Computed values

Within r2SCAN, ordered TaRuGa$_{0.5}$Al$_{0.5}$ [Amm2, no. 38] is found to have a density of states within about 0.4 eV of the Fermi energy of 0.572 states/eV per atom.
Within HSE12s, AuInSn [P4$_2$/mmc, no. 131] is found to have a density of states within about 0.4 eV of the Fermi energy of 0.318 states/eV per atom.
Ga$_\text{Mo}$ in alpha-MoB$_2$ (substituted fraction x = 1/8) was studied in v2-sregTM, where its density of states within about 0.4 eV of the Fermi energy equals 0.470 states/eV per atom.
Within LDA, Y$_4$Ag$_3$Ga [R-3m, no. 166] is found to have a density of states within about 0.4 eV of the Fermi energy of 0.875 states/eV per atom.